DFT results

Formula, Symmetry, Method, Reflectance at 450 nm [%], Reflectance at 550 nm [%], Reflectance at 633 nm [%], Reflectance at 650 nm [%]
tetragonal ZnPd₂Mg₄, P4/mmm, r2SCAN, 74, 77, 80, 81
cubic YbO, Fm3̄m, r2SCAN, 26, 30, 35, 36
MoMnGaC, P-6m2, r2SCAN, 47, 45, 52, 53
orthorhombic Zr₄GeN₂, Cmcm, r2SCAN, 42, 51, 54, 54
BaAg2SbTe4, I222, r²SCAN+rVV10, 35, 33, 35, 35
ScNiZn11, C2/m, r2SCAN, 60, 55, 56, 56
orthorhombic Ga₂Lu, Imma, r2SCAN, 57, 53, 49, 50
LaPd12, I4/mmm, r2SCAN, 55, 59, 60, 61
cubic AuFe₄Hf, F4̄3m, r2SCAN, 52, 60, 61, 61
monoclinic Bi₃Au₂, P2₁/m, r²SCAN+rVV10, 66, 68, 71, 72
tetragonal AgCoZr₂, P4/mmm, r2SCAN, 39, 48, 51, 52
cubic Ni₁₆Ti₆Si₇, Fm3̄m, r2SCAN, 51, 55, 57, 56
monoclinic AuMg₂Ca₈, C2/m, r2SCAN, 55, 67, 70, 70
orthorhombic NiP, Cmc2₁, r2SCAN, 50, 53, 53, 54
Tm6Ni2Ga, Immm, r2SCAN, 50, 56, 57, 57
tetragonal InYLa, I4mm, r2SCAN, 57, 56, 55, 55
SrAg10Zn2, Fmmm, r2SCAN, 79, 83, 85, 85
Sc4Rh3Ga, P4/mmm, r2SCAN, 39, 45, 52, 53
trigonal In₂Hf₈C₃N₃, P3̄m1, r2SCAN, 49, 55, 56, 56
Er3NiAl3Ge2, P-62m, r2SCAN, 52, 48, 51, 52
Li2Pd3Al, P-3m1, r2SCAN, 58, 64, 67, 68
tetragonal SnPdCu₂Se₄, I4̄2m, r2SCAN, 23, 22, 29, 32
tetragonal RuYGe, I4/mmm, r2SCAN, 58, 53, 48, 48
orthorhombic ordered ScTe₀.₇₅Se₀.₂₅, Cmmm, r2SCAN, 22, 22, 34, 38